{"compound": "monoclinic Y5GaTe5", "space_group": "C2/m, #12", "method": "HSE06", "theoretical band gap [eV]": 0.0}